First-principles data

Compound & Case & Functional & Remark & Result \\
\hline
zinc-blende SiGe & Cu substituting for Si, atomically ordered alloy, defect with charge q = -1 & r2SCAN & such values missed their lab check; the ground state's spin is unsure; one k-point can split like atoms by about 0.3 eV & initial-state Ge 2p core-level binding-energy shift relative to the perfect crystal (single atom 2.3 Å from the defect center, lower value of the 2 inequivalent sites at that distance) -0.94 eV; average initial-state Ge 2p core-level shift (CLS, binding-energy scale) from pristine bulk for 2 atoms in the shell 2.3 Å from the defect center, higher in value of the shell's 2 environments -0.70 eV; Ge 2p initial-state CLS (binding-energy scale, perfect-crystal reference) of one atom at a distance of 2.4 Å from the defect centre -0.31 eV \\
Ge & Ga–F defect pair (Ga$_\text{Ge}$–F$_\text{i}$), at the experimental lattice parameters, charge state 0 & r2SCAN & such values missed their lab check; one k-point can split like atoms by about 0.3 eV & average initial-state Ge 2p core-level shift (CLS, binding-energy scale) from pristine bulk for 2 atoms in the shell 4.3 Å from the defect center, higher in value of the shell's 2 environments 0.09 eV; initial-state Ge 2p BE shift vs. the perfect crystal (avg. of 2 atoms, 4.4 Å from defect center) -0.08 eV \\